hydroxylated (-111) surface of monoclinic HfO<sub>2</sub>, bearing 2.3 terminal and 2.3 bridging OH groups per square nanometre, reaction O-H* + Cu(hfac)(vtms) → O-Cu(vtms)* + Hhfac (first ligand exchange; vtms = vinyltrimethylsilane), 1.31 nm² cell; r²SCAN+rVV10 (remark: a bond of the adsorbed molecule has already changed; other bonds change too); ΔE<sub>ZPE</sub> of adsorption, prior to reaction: 0.04 eV
gallium on the silicon site near the interface of SiO<sub>2</sub> on polar-face Al<sub>0.25</sub>Ga<sub>0.75</sub>N, 2.3 Å into the amorphous SiO2 from interface 1, the metal face, (0001), of Al0.25Ga0.75N against SiO2, at a site bonded to 4 O; TASK (remark: one site in one model; one charge is only metastable; involves a charge at which the stack's own anions bond to each other; not converged with the cell's size; the same calculation in HSE06 missed its lab check); thermodynamic charge transition level ε(+1/-1) referenced to the Al<sub>0.25</sub>Ga<sub>0.75</sub>N valence band maximum: -0.30 eV
amorphous oxide of In and Ga in the atomic ratio 1:1, Ga atom (bonded to 4 O; 3.57 Å from the defect) at an O vacancy (charge 0; the missing O was bonded to 1 In and 2 Ga; nearest metals Ga at 1.5 Å, In at 1.6 Å, Ga at 2.6 Å, Ga at 3.3 Å and In at 3.4 Å); r2SCAN (remark: not checked against measurements; a learned potential made the glass; with the core hole its sign may differ); initial-state chemical shift of the Ga 1s binding energy from its mean in the defect-free film: -0.01 eV; initial-state ΔBE(Ga 1s) vs. the same atom without the defect: 0.00 eV
low-density amorphous structure of InGaZnO<sub>4</sub> at 5.24 grams per cubic centimetre, In atom (neighbours O at 2.05, 2.10, 2.13, 2.18 and 2.19 Å; nearest metal Zn at 2.99 Å; 4.66 Å from the defect) at an O vacancy holding one H (charge 0; as H on metal; the missing O was bonded to 2 In and 1 Ga; nearest metals Ga at 1.9 Å, In at 2.3 Å, In at 2.4 Å, In at 2.9 Å and Ga at 3.2 Å); HSE06 on r²SCAN geometries (remark: not checked against measurements; a learned potential made the glass; this method's Ga and In couplings were 30 to 70% too small in two measured radicals; the isotropic part lacks core polarization; this form is never the stable one in HSE06); ¹¹⁵In Fermi contact hyperfine coupling: 103 MHz; A<sub>min</sub>(¹¹⁵In) (hyperfine principal value of smallest magnitude): 102 MHz; ¹¹⁵In HFCC (intermediate-magnitude principal component): 102 MHz; principal ¹¹⁵In hyperfine coupling constant of greatest magnitude: 107 MHz
OH-terminated α-cristobalite SiO<sub>2</sub>(101) with 4.9 OH nm⁻² as single silanols, reaction O-SiMe(NMe2)2* + H2O → O-SiMe(NMe2)(OH)* + HNMe2 (co-reactant's ligand exchange; following O-H* + SiMe(NMe2)3 → O-SiMe(NMe2)2* + HNMe2; the grafted Si is bonded to one O of the surface), 1.63 nm² cell; rev-vdW-DF2//r²SCAN+rVV10 (remark: not checked against measurements); adsorption energy E<sub>ads</sub> of the reactant (negative = exothermic): -0.70 eV; reaction energy from separated reactants to separated products: -0.11 eV; energy of the separated products relative to the separated reactants for the best site identified: -0.53 eV
gaseous SeCl(NMe2), name: chloro(dimethylamido)selenium; binary-encounter-Bethe (BEB) theory on G0W0 levels//ωB97X-D3(BJ) (remark: not checked against measurements); Maxwellian electron-impact ionization rate coefficient at T<sub>e</sub> = 2 eV: 5.8e-16 m³/s; Maxwellian electron-impact ionization rate coefficient at T<sub>e</sub> = 3 eV: 4.2e-15 m³/s; Maxwellian electron-impact ionization rate coefficient at T<sub>e</sub> = 5 eV: 2.5e-14 m³/s; Maxwellian electron-impact ionization rate coefficient at T<sub>e</sub> = 10 eV: 1.2e-13 m³/s
interstitial Au in amorphous La<sub>2</sub>O<sub>3</sub>, Fermi level at mid-gap; r2SCAN (remark: not checked against measurements; a learned potential made the glass); equilibrium charge state: 1 e
bare Ni(111), ordered monolayer of the thiol C11H25NS (R-SH → RS* + ½ H2, R = 11-aminoundecyl), 3.85 molecules per nm², 1 per cell; BEEF-vdW on rev-vdW-DF2 geometries (remark: this kind of calculation missed its lab check; such changes were mostly too negative); work function change upon coating: -2.22 eV